Simulation summary

- tetragonal Ni4CoMn3 [P4/mmm, No. 123], (001) in-plane biaxial strain of -3%: TASK magnetic moment per atom 1.88 μB/atom
- Co3Pt2Cu [C2/m], -0.75% biaxial strain in the (001) plane: DFT-PBEsol magnetic moment per atom 0.95 μB/atom